Compound & Symmetry & Functional & Remark & Result \\
\hline
BaPtGeSi$_2$ & I4mm, No. 107 & r2SCAN & - & shortest Pt–Si bond length 2.45 Å; shortest Ge–Si bond length 2.66 Å; shortest Ba–Ge bond length 3.33 Å \\
Sr$_2$PbMnO$_6$ & P2$_1$/c, No. 14 & r²SCAN+U shifted to the HSE06 gap & - & zero-frequency electronic refractive index 2.45; ε$_{inf}$ 6.02; refractive index n (λ = 589 nm) 2.84; long-wavelength refractive-index anisotropy 0.018; birefringence at a wavelength of 589 nm 0.022; energy at which direct absorption first reaches 1 per micrometre 2.20 eV \\
Ag$_3$SiTe$_4$ & I$\bar{4}$2m, No. 121 & r²SCAN+rVV10 & metallic, and in good metals electrons carry most of the heat & Pugh's ratio B/G 5.55; longitudinal speed of sound 3.22 km s⁻¹; shear sound velocity 1.23 km s⁻¹; mean sound speed 1.39 km s⁻¹; Θ$_D$ 133 K; lower limit of lattice thermal conductivity 0.33 W/(m·K) \\
HfRuRhGe & I$\bar{4}$m2, No. 119 & r2SCAN & - & formation energy per atom -0.71 eV per atom \\